First-principles data

According to MS0, Al1 Ga1 In1 O6 Sc1 (space group R3) has a mixing enthalpy with respect to R-3 In2GaAlO6 and R-3 Sc2GaAlO6 of 6.086 meV/atom.